First-principles data

a-In2O3, In atom (with a share of the trapped electrons; neighbours O at 2.08, 2.13, 2.17 and 2.59 Å; nearest metal In at 2.89 Å; 1.43 Å from the defect) at an O vacancy holding one H (charge -1; as H on metal; the missing O was bonded to 3 In; nearest metals In at 1.4 Å, In at 1.9 Å, In at 2.3 Å, In at 3.1 Å and In at 3.8 Å) / HSE06 on r²SCAN geometries (remark: such values missed their lab check, which had only other elements; a learned potential made the glass; metals trap two of the electrons, and in HSE06 such forms are almost never as stable as charge +1) / quadrupole coupling C_Q of ¹¹⁵In 258 MHz / field-gradient asymmetry η 0.71
α-cristobalite SiO2(101) with 4.9 single silanols per nm², reaction O-AlMe(OiPr)* → O-AlHMe* + Me2C=O (β-hydride elimination; following O-H* + AlMe2(OiPr) → O-AlMe(OiPr)* + CH4; the grafted Al is bonded to one O and one OH of the surface), 1.63 nm² cell / ωB97M-V//r²SCAN+rVV10 with a CCSD(T) cluster correction (remark: not checked against measurements; a higher saddle may lie on the way) / activation barrier 2.62 eV / reverse barrier (from the adsorbed products) 0.68 eV / overall barrier (largest rise from any state to a later one, desorption included) 2.76 eV